First-principles data

formula & symmetry & method & formation energy [eV per atom] \\
\hline
Hf3Ta2Si3B & P63/mcm & r2SCAN meta-GGA & -0.8 \\